Task: estimate the r²SCAN result for interstitial C near the interface of SiO2 on 4H-SiC(11-20) (0.7 Å into the amorphous SiO2 from interface 2, bonded to 1 C + 1 O at charge +2, bonded to 1 C + 1 O + 1 Si at charge -2) (remark: one site in one model; a metastable level in HSE06; the same calculation in HSE06 missed its lab check).
Answer: +2/+1 CTL referenced to the 4H-SiC VBM 1.23 eV and +1/0 CTL referenced to the 4H-SiC VBM 0.04 eV

Task: estimate the r²SCAN result for an interstitial C defect in the near-interface region of an Al2O3/4H-SiC(0001) stack (4.0 Å inside the a-Al2O3 layer from interface 2, the (000-1) C face of 4H-SiC, (1 Al, 2 O) bonding in the +2 charge state, 5 Al in the -4 charge state) (remark: one site in one model; the glass itself may hold the carrier; includes a wider rearrangement of the stack; its depth differs with its charge; the same calculation in HSE06 missed its lab check).
Answer: 0/-3 CTL referenced to the 4H-SiC VBM 1.91 eV